Calculated properties

| formula | symmetry | functional | average distance d_avg from In to the 5 nearest atoms [Å] |
|---|---|---|---|
| Al₂GaInLa | Cmcm, No. 63 | DFT-PBEsol | 2.717 |